DFT results

crystal & symmetry & theory & density of states within about 0.2 eV of the Fermi level [states/eV per atom] & Drude plasma energy (mean over directions) [eV] & Drude plasma energy (in the basal plane) [eV] & Drude plasma energy (along c) [eV] & resistivity times mean free path, ρλ (mean over directions) [10⁻¹⁶ Ω m²] & resistivity times mean free path, ρλ (in the basal plane) [10⁻¹⁶ Ω m²] \\
\hline
tetragonal TiMoSi₄ & #123 & DFT (r2SCAN) & 0.309 & 4.475 & 4.901 & 3.471 & 14.88 & 12.74 \\